Calculated properties

Task: estimate the HSE06 hybrid DFT result for the Al_Si–C_Si complex in 4H-SiC in P63mc, #186 (4H polytype, charge 0, spin 1/2, on the quasi-cubic site of Si and the quasi-cubic site of Si, about C1 symmetry, nucleus: Si with 4 C at 1.86 to 1.94 Å, 1.94 Å from the atom with the most spin) (remark: the isotropic part lacks core polarization).
Answer: ²⁹Si principal hyperfine coupling constant (smallest in magnitude) 22.4 MHz, ²⁹Si hyperfine parameter A2 (principal values ordered by magnitude) 23.5 MHz and largest-magnitude principal value of the ²⁹Si hyperfine tensor 24.1 MHz